First-principles data

At the HSE06-D3(BJ) on r²SCAN+rVV10 geometries level, a parallel bilayer of MgCl2 on GaS midway between AbbA BcA and AbbA CaB stacking (sites labeled bottom to top, uppercase for anions and lowercase for cations, strained to the same lattice parameter) (remark: not checked against measurements; sensitive to the layer spacing, which this method didn't relax) shows a stacking energy relative to AbbA BcA of 12.75 meV per unit cell.
At the optB86b-vdW level, a bilayer of PtSSe (S-Pt-Se from the bottom) on GaS in AbbA AbC stacking (sites labeled bottom to top, uppercase for anions and lowercase for cations, strained to the same lattice parameter) (remark: not checked against measurements; sensitive to the choice of valence shells) shows a stacking energy relative to AbbA BcA of 87.57 meV per unit cell and a spacing of the atomic planes bounding the van der Waals gap of 3.670 Å.